DFT results

Compound  Symmetry  Functional  Result
hexagonal YbAuBi  P63mc  r²SCAN+rVV10  ħω_p 1.76 eV; √⟨v_F²⟩ 3.38 ×10⁵ m/s; product of electrical resistivity ρ and carrier mean free path λ 57.4 ×10⁻¹⁶ Ω m²; minimum plasma frequency 1.39 eV; maximum plasma energy ħω_p 1.92 eV; resistivity × MFP along the best axis 50.5 ×10⁻¹⁶ Ω m²
orthorhombic Y7PdSe5  Cmcm  r²SCAN+rVV10  Y 4d partial density of states at the Fermi level per eV per Y atom 0.66; Pd 4d partial density of states at the Fermi level per eV per Pd atom 0.15; Se 4p partial density of states at the Fermi level per eV per Se atom 0.068
tetragonal Sr2ScO3F  P4/nmm  DFT-r2SCAN  electron DOS mass m_de 0.50 m_e; effective density of states in the conduction band at 300 K 8.9e+18 cm^-3; CB1–CB2 separation 0.40 eV; effective mass (holes) 1.8 m_e; m_dh* 3.9 m_e; VB effective density of states at 300 K 1.9e+20 cm^-3
orthorhombic C4H5NO3  P212121  r²SCAN+rVV10  electron DOS mass m_de 24 m_e; effective density of states in the conduction band at 300 K 2.9e+21 cm^-3; CB1–CB2 separation 0.00 eV; effective mass (holes) 19 m_e; m_dh* 23 m_e; VB effective density of states at 300 K 2.7e+21 cm^-3
tetragonal Ca2Co3As4  P-4m2  DFT-r2SCAN  density of electronic states at ε_F 0.49 per eV per atom
rhombohedral Ni3Pd3Pt  R-3  DFT-r2SCAN  shear elastic modulus 64.9 GPa; Young modulus 175 GPa; Poisson coefficient 0.35; density 12.3 g/cc; hydrostatic bulk modulus 192 GPa; A_U 0.66
cubic Sr4CrTa3O12  Im-3m  r²SCAN+U  unscreened free-carrier plasma energy ħω_p 2.70 eV; energy of the lowest-lying plasmon 1.64 eV; transparency bandwidth above the plasmon resonance 1.80 eV; solar absorptance of an opaque sample 70 %; daylight transmission at 10 nm thickness 96 %; average interband ε₂ between 800 and 2500 nm 5.3
Ti2I5Br  Amm2  r²SCAN+U+rVV10  electron DOS mass m_de 3.3 m_e; effective density of states in the conduction band at 300 K 1.5e+20 cm^-3; gap to the next-higher conduction band in the same spin channel 0.01 eV; effective mass (holes) 4.1 m_e; m_dh* 4.7 m_e; VB effective density of states at 300 K 2.6e+20 cm^-3
K3In2P3  Cmcm  r²SCAN+rVV10  formation energy per atom -0.5 eV atom⁻¹
tetragonal Ac2CuO4  I4/mmm  r²SCAN+U  V_zz at the Cu nucleus -12.1 ×10²¹ V/m²; (V_xx − V_yy)/V_zz at the Cu site 0.00; magnitude of the Cu quadrupole coupling constant 64.3 MHz; frequency of the uppermost Cu NQR line 32.2 MHz; V_zz at the Ac nucleus -32.0 ×10²¹ V/m²; (V_xx − V_yy)/V_zz at the Ac site 0.00
monoclinic Ca3La2Pt2  C2/m  DFT-r2SCAN  elastic modulus c46 -3.5 GPa
tetragonal BaPt2P2  P4/nmm  DFT-r2SCAN  density of states at the Fermi level with spin-orbit coupling 0.47 per eV per atom
tetragonal ScVSi  P4/nmm  DFT-r2SCAN  Bader volume averaged over Sc sites 11.8 Å3; Bader volume averaged over V sites 12.5 Å3; Bader volume averaged over Si sites 25.4 Å3
Mo5Pt3  Cmmm  DFT-r2SCAN  average interband ε₂ between 800 and 2500 nm 72
Nd5Ru19P12  P-62m  DFT-r2SCAN  Nd 5d partial density of states at the Fermi level per eV per Nd atom 0.38; Ru 4d partial density of states at the Fermi level per eV per Ru atom 0.60; P 3p partial density of states at the Fermi level per eV per P atom 0.13
triclinic AgCu6VMo5O24  P1  DFT-r2SCAN  cell volume per atom 14 A^3/atom